Simulation summary

According to r2SCAN, tetragonal SrWO4 has a conduction-band effective mass of 3.01 m₀.
According to r2SCAN, Cs2NaNbOBr5 (I4mm) has a nearest-neighbor distance averaged over all atoms of 2.679 angstrom, a lattice parameter a of 7.930 angstrom, a cell length c of 9.912 angstrom and a d_avg (Br site to first-shell neighbours) of 2.739 angstrom.
At the PBEsol+DMFT level, TaMoN (P4/nmm) shows a calculated band-gap energy of 0.00 eV.
According to r2SCAN, Cd2SnSiAs4 (I-42m) has a calculated band-gap energy of 0.00 eV.
According to PBEsol, La5Y3Sb8 (R-3m) has a V/N of 31.7 Å^3/atom.
At the HSE06 level, an ultrathin sheet of PbFI (+2% uniaxial strain in its plane, at right angles to a shortest lattice vector) shows an ionization energy of 7.18 eV.
According to MACE-MPA-0 (machine-learned potential), TaNb3Mo3Al (R3) (-0.75% biaxial strain in the (11-20) plane) has a strain energy E_s of 1.447 meV per atom and an avg. in-plane stress (+ = tension) of -1.838 GPa.
At the HSE06 level, Hg3BeS2Se2 (Cmm2) shows a calculated lowest direct bandgap of 1.174 eV and a median of the energy distribution of optical transitions of 4.863 eV.